DFT results

crystal  symmetry  case  observed  theory  remark  conduction band minimum below the vacuum level [eV]
Sb2OS2  Cmc21  (110) surface, 7.4 Å film  -  r2SCAN  -  3.62
SnPtO4  -  2D slab  -  MS-B86bl  -  4.76
Pb4STe3  C2/m  (100) surface, 21.8 Å film  -  HSE06@PBE  -  4.16
(10-10)-oriented K2Mg2Si2O7 surface  P-31m  13.2 Å thick  -  LDA  -  0.32
PbS  P21/m  (010) surface, 8.0 Å film  PbS (Fm-3m): electron affinity = 4.6 eV (300 K)  HSE06  -  3.29
RaSb2O6  P-31m  (11-20) surface, 8.0 Å film  -  rMS-RPBEl  -  4.04
ScWN3  P21/m  (010) surface, 5.2 Å film  -  HSE06  -  2.66
CrSeBr  P3m1  sheet, 2 layers  -  rVV10  doubtful  4.21
Zn2SiO4  I-42m  (100) surface, 9.4 Å film  -  LDA  -  5.64
CsRbPdSe2  Imm2  (010) surface, 19.0 Å film  -  r2SCAN  -  3.54
H2HgNCl  Pmma  sheet, 2 layers  -  HSE06+D3  -  6.04
(11-20)-oriented KZnSb surface  P6_3/mmc  4.5 Å thick  -  r2SCAN  -  2.12
(010)-oriented Bi4S5Se surface  C2/m  4.0 Å thick  -  MS1  -  4.11
(010)-oriented Tl2HfSe3 surface  P2_1/m  5.9 Å thick  -  PBEsol  -  4.07
SiP2  -  Ge substituting for P (site 2 of 4) in a sheet, 1 in 32  -  PBEsol  -  5.02
(110)-oriented Bi2Ti2O7 surface  C2/m  16.7 Å thick  -  r2SCAN+D3(BJ)  -  3.54
In4GaP4As  I-4m2  (100) surface, 8.2 Å film  -  r2SCAN  -  3.91
(100)-oriented Cu2InAlS4 surface  I-42m  5.4 Å thick  -  HSE06  -  3.39
Sn2Se3Te  Pmn2_1  2D slab, 1 monolayer  -  r2SCAN+D3(BJ)  doubtful  5.25
(010)-oriented CuAlSSe surface  Cc  3.8 Å thick  -  PBEsol  -  3.37
Ca2ZnO3  Cmc21  (110) surface, 11.2 Å film  -  PBEsol  doubtful: the cells may differ in a second way, such as a distortion that only some of them made, so their differences needn't come from the stated change  1.57
YHBrI  P6_3mc  2D slab, 2 layers thick  -  HSE06+D3  doubtful  2.32
(11-20)-oriented B8 MgTe surface  -  6.3 Å thick  -  LDA  -  4.75
Ge4S2SeTe  P21/m  (010) surface, 5.9 Å film  -  HSE06  -  3.97
KPb2C2O6F  P63/mmc  sheet, 1 layer  -  r2SCAN+rVV10  -  1.76
(001)-oriented BaSnS3 surface  Pnma  21.8 Å thick  -  HSE06  -  3.52
PdPS  P213  (001) surface, 11.6 Å film  -  rMS-RPBEl  -  4.93
(110)-oriented InAl2As3 surface  Cmc2_1  12.3 Å thick  -  HSE12s  -  3.66
NiPtO3  R-3  (11-20) surface, 10.3 Å film  -  AM05  not the ground state  5.88
BSe  R-3m  sheet, 2 layers  -  HSE06+D3(BJ)  -  2.55
(010)-oriented AlNbO4 surface  C2/c  10.1 Å thick  -  HSE06  -  3.54
(10-10)-oriented MgCuP surface  P-62m  21.7 Å thick  -  r2SCAN  -  2.86